Crystal	Space group	Case	Method	Remark	Zr-91 spin-dipolar hyperfine constant A_dip (A∥ = A_iso + 2A_dip) [MHz]
monoclinic zirconia	P2_1/c, No. 14	pair made of lanthanum substituting for zirconium and nitrogen substituting for oxygen, charge -1, spin 1/2, on the O site with 4 Zr at a mean 2.21 Å, about C1 symmetry, nucleus: Zr with 6 O at 2.06 to 2.26 Å and 1 N at 2.28 Å, 2.28 Å from the atom with the most spin	PBEsol on HSE06 geometries	this charge is never the stable one; the isotropic part lacks core polarization	0.62
ordered Hf0.5Zr0.5O2	Pc, No. 7	pair made of lanthanum substituting for hafnium and silicon substituting for hafnium, polar orthorhombic phase, Hf and Zr in alternate (001) planes, charge 0, spin 1/2, about C1 symmetry, nucleus: Zr with 7 O at 2.06 to 2.33 Å, 2.17 Å from the atom with the most spin	r²SCAN on HSE06 geometries	a lower, rearranged state exists; the isotropic part lacks core polarization; in a test radical the isotropic part was over 25% off the all-electron value	-2.94